When B20 iron monosilicide is calculated with SevenNet-0 (machine-learned potential), the volume is 11.0 Å³ per atom.